First-principles data

* trigonal MoTaCN (space group P31m, #157): r²SCAN (remark: doubtful) room-temperature resistivity 49.6 μΩ-cm
* cubic Ta3Te (space group Pm-3n, #223): r²SCAN room-temperature resistivity 38.4 μΩ-cm
* orthorhombic Hf2ZrMoSi2 (space group Fmm2, #42): r²SCAN room-temperature resistivity 43.8 μΩ-cm
* tetragonal Zr4CN2 (space group I-4m2, #119): PBEsol room-temperature resistivity 40.1 μΩ-cm
* tetragonal ordered ScW0.5Mo0.5 (space group P4mm, #99): r²SCAN room-temperature resistivity 19.3 μΩ-cm
* YPd6Al (space group P4/mmm): PBEsol room-temperature resistivity 22.9 μΩ-cm
* cubic W6PtAl (space group Pm-3, #200): r²SCAN room-temperature resistivity 33.0 μΩ-cm
* tetragonal Co2HfSi2 (space group I4/mmm, #139), +3% (100) biaxial strain: PBEsol room-temperature resistivity 14.1 μΩ-cm